PBEsol gives ZrCuSiAs-type MnLaAsO (at 4 GPa) a volume of 17.1 Å³ per atom.